Calculated properties

Formula	Space group	Case	Functional	Remark	Result
CH3CH2OH/Ni(111)	-	-	detailed balance with unit sticking on r2SCAN+rVV10//rev-vdW-DF2	the same calculation in rev-vdW-DF2 missed its lab check on binding energies	lg(k_des/s⁻¹) at T = 200 °C 8.0; lg(k_des/s⁻¹) at T = 300 °C 9.4; lg(k_des/s⁻¹) at T = 400 °C 10.3
hydroxylated monoclinic ZrO2(-111), with 4.5 bridging OH per nm²	-	inhibitor layer of butanethiol (bound by BuSH + OH* → C4H9S* + H2O), 1.33 nm² cell	rev-vdW-DF2//r2SCAN+rVV10	r2SCAN+rVV10 missed its lab check on layers' densities and losses	coverage at saturation, defined by site exhaustion or by further molecules gaining over 0.6 eV less than the first 3.8 molecules per nm²
unmodified ruthenium (0001)	-	ordered monolayer of the thiol C2H6S (R-SH → RS* + ½ H2, R = ethyl), areal density 4.54 nm⁻², 2-molecule supercell	optB88-vdW on rev-vdW-DF2 geometries	this kind of calculation missed its lab check; such changes were mostly too negative; noisy by about 0.05 eV	work function difference (coated minus uncoated) -2.33 eV
the aqueous cleavage of the Al-O bond of Al(OH)2(H2O)-OSi(OH)3 (a cluster model of a silicate of Al) by H3PO4	-	3 further explicit waters, etchant at 1 mol/L, a path on which the metal first binds the new group	ωB97M-V/C-PCM//B3LYP-D4	this method missed its lab check; the change with temperature is unreliable; the metal has fewer neighbors than in many solids, so may react far more easily than its film; the metal may hold too few waters; ωB97M-V's barriers on metals are below measured ones; forms with a further bridge, which can be much lower, were left out	decadic logarithm of the Eyring–Polanyi rate per bond in s⁻¹ at 80 °C with etchant at 1 mol dm⁻³ 5.4; decadic logarithm of the Eyring–Polanyi rate per bond in s⁻¹ at 160 °C with etchant at 1 mol dm⁻³ 6.7
InSb	No. 216	shifted (110) antiphase boundary, sheared in-plane away from the ideal structure, repeat length 30 Å	HSE06 on r2SCAN geometries	not checked against measurements; the cell has little or no gap	computed band gap of the perfect crystal 0.250 eV
amorphous SiO2 surface carrying 4.1 × 10¹⁴ OH/cm²	-	band of the antisymmetric C-H stretch of CH3 bonded to C (2 modes per cell) at the reacting site after the step O-H* + Si(nPr)Cl3 → O-Si(nPr)Cl2* + HCl, 1.5 nm² surface cell	rev-vdW-DF2	one small patch, and a learned potential made the glass; the product may have lower forms	d_avg of the bonds involved in the stretching mode 1.102 Å
Ti_Se defect in a free-standing 1T-PtSe2 monolayer	-	-	r2SCAN+rVV10	depends on the cell's size; the same atoms are lower as another defect; not checked against measurements	formation energy when neutral (from hcp Ti and solid Se) 0.68 eV
pair of neutral Nb and Hg atoms in vacuum	-	lowest-energy state found, with respect to the isolated atoms	scalar-relativistic ωB97M-V	not checked against measurements	interaction potential at an internuclear distance of 0.35 Å 10972.5 eV; interaction potential at an internuclear distance of 0.4 Å 7550.3 eV; interaction potential at an internuclear distance of 0.45 Å 5273.4 eV; interaction potential at an internuclear distance of 0.5 Å 3756.1 eV; interaction potential at an internuclear distance of 0.6 Å 2056.4 eV; interaction potential at an internuclear distance of 0.7 Å 1201.2 eV
wurtzite Al0.75Sc0.25N with substitutional Ca (4.17% of cations) and substitutional O (4.17% of anions)	-	unstressed, disorder represented by a single Al34Sc12Ca2N46O2 quasirandom cell	r²SCAN	-	longitudinal wave velocity along the c axis at constant electric displacement 9.15 km/s
gaseous TaI⁺	-	quartet, cation of: tantalum monoiodide	ωB97X-D3(BJ)	-	E_ZPE 0.016 eV; vibrational wavenumber in the harmonic approximation 263 cm⁻¹
self-trapped holes (peroxide, charge state +2) in amorphous Ga-Zn-O (Ga:Zn = 1:1)	-	localized within a few Å of a VBM O site, initial d(O–Zn) = 1.84, 1.85, 1.94 Å, EF = E_CBM, vs. the pristine film	DD-PBE0	a learned potential made the glass; not checked against measurements, and a related check on crystals missed; one site in one model	defect formation energy, q = +2 5.98 eV
gas-phase dissociative attachment (e + ZnH(SH) → SH⁻ + ZnH)	-	-	B2GP-PLYP-D3(BJ)//ωB97X-D3(BJ)	not checked against measurements	0 K thermochemical limit for the reaction 1.44 eV
LiBi	No. 123	-	r²SCAN	not checked against measurements	square of the intraband plasma energy along the a axis 97.4 eV²; squared Drude plasma frequency (ħω_p)² along c 31.3 eV²
gas-phase reaction Cu(iPr-amd) → CuH + CH3CH(CH3)NC(CH3)NC(CH3)CH3	-	iPr-amd: N,N'-diisopropylacetamidinate	r2SCAN+rVV10//PBE0-D3(BJ)	the same calculation in ωB97M-V missed its lab check on main-group barriers; the saddle lies below the separated products	activation enthalpy of an individual reaction step at 298 K 24.0 kJ/mol
m-HfO2	-	N_{i}-N_{i} associate, charge +4, Ci symmetry, local vibrational mode: the 5th highest of 5, shared by the defect's N and N	r²SCAN	its lab check passed, but had no case like this; may lie within the host's longitudinal optical band	mode frequency (harmonic) 852 cm⁻¹; harmonic LVM frequency (defect nitrogen pair as ¹⁵N¹⁵N instead of ¹⁴N¹⁴N) 829 cm⁻¹
epitaxial Al0.25Ga0.75N constrained to the in-plane lattice of its GaN(0001) substrate	-	mean line of the regular N atoms inside the Al0.25Ga0.75N in a stack	HSE06 ΔSCF	one small model of the interface; the alloy is an ordered stand-in; includes this model's interface dipole	ΔEB(N 1s) referenced to the average line position inside the GaN -0.06 eV